According to DFT (r2SCAN), HfPd5Zn (P4/mmm) has a states at the Fermi level of 0.35 per eV per atom.

According to r2SCAN+rVV10, C2H8NO5P (P21/c) has a hole mass (along b) of 4.6 m_e and a hole mass (along [101]) of 21 m_e.

According to DFT (r2SCAN), MgGa2GeO6 (C2/c) has an electron density of states mass of 0.35 m_e, an effective density of conduction states at 300 K of 5.2e+18 per cm³, a distance to the next conduction band of 2.48 eV, a hole mass of 9.0 m_e, a hole density of states mass of 11 m_e and an effective density of valence states at 300 K of 9e+20 per cm³.

At the DFT (r2SCAN) level, Mg4Zr3 (I4/mmm) shows an interband ε2 (0.5 eV) of 38, an interband ε2 (0.75 eV) of 45, an interband ε2 (1 eV) of 43, an interband ε2 (1.25 eV) of 35, an interband ε2 (1.5 eV) of 30 and an interband ε2 (2 eV) of 23.

According to r2SCAN+rVV10, CsRbSn2Sb2 (P3m1) has an electron density of states mass of 0.12 m_e, an effective density of conduction states at 300 K of 1.1e+18 per cm³, a distance to the next conduction band of 0.41 eV, a hole mass of 0.31 m_e, a hole density of states mass of 0.78 m_e and an effective density of valence states at 300 K of 1.7e+19 per cm³.

At the DFT (r2SCAN) level, Hf6PtSb2 (P-62m) shows an electrons per atom (filled shells, Sb 5p) of 3.6 and a band centre from the Fermi level (filled shells, Sb 5p) of -4.03 eV.

According to r2SCAN+U+rVV10, CuMn5Cl12 (C2/m) has a hole mass (along b) of 5.3 m_e, a hole mass (along a) of 5.8 m_e and a hole mass (normal to the ab plane) of 10 m_e.

At the DFT (r2SCAN) level, Y3MgPd12 (P4/mmm) shows a plasma frequency of 4.04 eV, a rms Fermi velocity of 3.81 ×10⁵ m/s, a resistivity times mean free path of 14.6 ×10⁻¹⁶ Ω m², a lowest plasma frequency of 3.38 eV, a highest plasma frequency of 4.34 eV and a resistivity times mean free path along best axis of 12.9 ×10⁻¹⁶ Ω m².

According to DFT (r2SCAN), Mg4FeRh5 (P4/mmm) has a plasma frequency of 5.78 eV, a rms Fermi velocity of 7.29 ×10⁵ m/s, a resistivity times mean free path of 11.0 ×10⁻¹⁶ Ω m², a lowest plasma frequency of 4.08 eV, a highest plasma frequency of 6.47 eV and a resistivity times mean free path along best axis of 8.66 ×10⁻¹⁶ Ω m².

According to DFT (r2SCAN), LaMoMnSi2 (I-4m2) has a mean Bader basin volume (La) of 21.0 Å³, a mean Bader basin volume (Mo) of 18.5 Å³, a mean Bader basin volume (Mn) of 13.7 Å³ and a mean Bader basin volume (Si) of 20.1 Å³.

According to r2SCAN+rVV10, TiP2O6F2 (P-3m1) has a mean electron mass of 1.70 electron masses.

According to DFT (r2SCAN), LaNi4Al (Cmmm) has an interband ε2 (0.5 eV) of 100, an interband ε2 (0.75 eV) of 59, an interband ε2 (1 eV) of 48, an interband ε2 (1.25 eV) of 38, an interband ε2 (1.5 eV) of 29 and an interband ε2 (2 eV) of 18.

At the DFT (r2SCAN) level, SrPdGa (P-6m2) shows a mean Bader basin volume (Sr) of 20.1 Å³, a mean Bader basin volume (Pd) of 29.7 Å³ and a mean Bader basin volume (Ga) of 24.0 Å³.

According to r2SCAN+rVV10, Cs2Hf(BO3)2 (R-3m) has a nearest neighbours (B–O) of 1.38 Å, a nearest neighbours (Hf–O) of 2.08 Å and a nearest neighbours (Cs–O) of 2.97 Å.

At the DFT (r2SCAN) level, Mg2RhGe2 (C2/m) shows a shear modulus of 31.9 GPa, a Young's modulus of 85.5 GPa, a Poisson ratio of 0.34, a density of 5.55 g/cm³, a hydrostatic bulk modulus of 88.6 GPa and a universal anisotropy index of 0.95.

At the DFT (r2SCAN) level, Ca2LaAu2 (P21/m) shows a nearest neighbours (Au–Au) of 2.99 Å, a nearest neighbours (Ca–Au) of 3.04 Å and a nearest neighbours (La–Au) of 3.08 Å.

According to DFT (r2SCAN), Co3Zn2 (R-3m) (remark: metallic, and in good metals electrons carry most of the heat) has a bulk over shear modulus of 2.38, a longitudinal sound speed of 5.39 km/s, a transverse sound speed of 2.80 km/s, a mean sound speed of 3.13 km/s, a Debye temperature of 410 K and a minimum lattice thermal conductivity of 1.2 W/(m K).

At the DFT (r2SCAN) level, Mg3IrSi3 (C2/m) shows an absorption of a small sphere in water (400 to 700 nm) of 13 μm²/μm³ and an absorption of a small sphere in water (700 to 1350 nm) of 6.3 μm²/μm³.

At the DFT (r2SCAN) level, PrMgSn (Pnma) (remark: 4f moments left out) shows a log moment slope with log volume of 0.23 and a hydrostatic bulk modulus of 56.2 GPa.

According to DFT (r2SCAN), La2ScPt3Si4 (P-4m2) has an interband ε2 (3 eV) of 11 and an interband ε2 (5 eV) of 9.0.

According to DFT (r2SCAN), MgAuZn (P6_3/mmc) has an energy of formation of -0.42 eV per atom.

According to DFT (r2SCAN), Pd2SnBi (Pbcm) has a resistivity times mean free path along worst axis of 14.3 ×10⁻¹⁶ Ω m².

According to r2SCAN+U, CoPtO4 (P2_1/c) has a log moment slope with log volume of 3.50 and a hydrostatic bulk modulus of 189 GPa.

At the DFT (r2SCAN) level, BaLaAg10 (Pmmm) shows a plasma frequency of 4.21 eV, a rms Fermi velocity of 5.60 ×10⁵ m/s, a resistivity times mean free path of 17.6 ×10⁻¹⁶ Ω m², a lowest plasma frequency of 3.01 eV, a highest plasma frequency of 5.87 eV and a resistivity times mean free path along best axis of 10.2 ×10⁻¹⁶ Ω m².

At the DFT (r2SCAN) level, Sc3Sn7 (Cmmm) shows an interband ε2 (0.5 eV) of 97, an interband ε2 (0.75 eV) of 69, an interband ε2 (1 eV) of 59, an interband ε2 (1.25 eV) of 50, an interband ε2 (1.5 eV) of 42 and an interband ε2 (2 eV) of 28.

According to r2SCAN+U, Cu2MgV2O8 (P21/c) has an energy of formation of -2.02 eV per atom.

At the r2SCAN+SOC level, Cu2GaBSe4 (I-4) shows a r2SCAN gap with the coupling of 1.26 eV.

At the DFT (r2SCAN) level, Cu2Au2Zn3 (R-3m) shows an interband ε2 (0.5 eV) of 57, an interband ε2 (0.75 eV) of 25, an interband ε2 (1 eV) of 11, an interband ε2 (1.25 eV) of 5.9, an interband ε2 (1.5 eV) of 4.5 and an interband ε2 (2 eV) of 4.8.

At the hybrid DFT (HSE06) level, LiCu5Br12 (C2/m) shows a sizes of the largest moments within atomic spheres (Cu) of 0.56 μB and a sizes of the largest moments within atomic spheres (Br) of 0.16 μB.

At the DFT (r2SCAN) level, Ta3W2Cr (Cmmm) shows a bulk modulus of 207 GPa.

According to DFT (r2SCAN), NaPu(HF2)2F2 (P2_1/c) has a volume of 12.8 Å³ per atom.

At the r2SCAN+rVV10 level, CaZnPBr (R-3m) shows an electron density of states mass of 1.0 m_e, an effective density of conduction states at 300 K of 2.6e+19 per cm³, a distance to the next conduction band of 0.53 eV, a hole mass of 0.79 m_e, a hole density of states mass of 2.1 m_e and an effective density of valence states at 300 K of 7.4e+19 per cm³.